DFT results

compound & space group & case & method & remark & static k value \\
\hline
Ca$_2$V$_2$O$_7$ & P$\bar{1}$ & - & r2SCAN & - & 13.5 \\
Ba2Lu2O5 & Ima2 & - & PBEsol & - & 17.0 \\
Na$_2$YBiTe$_4$ & P2/m & - & PBEsol & - & 23.4 \\
CaSnWO$_6$ & P312 & - & r2SCAN & - & 17.4 \\
OsSi4As4 & P1 & - & PBEsol & - & 20.0 \\
CdInGaSe$_2$Te$_2$ & C2 & -2.4% uniaxial strain along [001] & r2SCAN & - & 10.8 \\
Li$_2$CaI$_4$ & Cmmm & - & r2SCAN & - & 23.0 \\
monoclinic Lu4N2TeSSe & Cm & - & r2SCAN & - & 15.8 \\
CuAlGaS$_3$Br & Cm & - & r2SCAN & - & 7.6 \\
FrAu$_3$S$_2$ & C2/m & - & PBEsol & - & 8.7 \\
Mg$_2$ScTaO$_6$ & R3 & +1.5% biaxial strain in the (0001) plane & r2SCAN & - & 19.3 \\
Mg2HfO4 & Imma & - & r2SCAN & - & 12.1 \\
ScZnRhO$_4$ & Imma & +0.75% biaxial strain in the (100) plane & PBEsol & doubtful & 15.8 \\
CdSnSeO$_6$ & P312 & - & r2SCAN & - & 11.5 \\
La$_4$Ti$_3$O$_{12}$ & R$\bar{3}$ & +2.4% biaxial strain in the (11-20) plane, other dimensions held & PBEsol & - & 128.2 \\
ordered Al$_{0.75}$In$_{0.25}$As & P$\bar{4}$3m & at 3 GPa & r2SCAN & - & 10.8 \\
Rb$_2$NaInF$_6$ & I4/m & +3.6% biaxial strain in the (110) plane, other dimensions held & PBEsol & doubtful: the cell may not be fully relaxed & 12.9 \\
SrAl2Te4 & I422 & - & r2SCAN & - & 11.3 \\
Mg$_2$HfTiO$_6$ & R3 & - & PBEsol & - & 21.9 \\
CaHfO$_3$ & R3c & - & r2SCAN & - & 20.2 \\
NbCoSi & F$\bar{4}$3m & +3% uniaxial strain along [111] & PBEsol & doubtful & 34.1 \\
triclinic K2InBiI4Br2 & P1 & - & PBEsol & doubtful & 17.3 \\
ordered Cd$_{0.4}$Zn$_{0.6}$S & I$\bar{4}$m2 & - & PBEsol & - & 9.5 \\
Mg$_2$SnGeN$_4$ & Pmn2$_1$ & -1.5% uniaxial strain along [100] & r2SCAN & - & 9.1 \\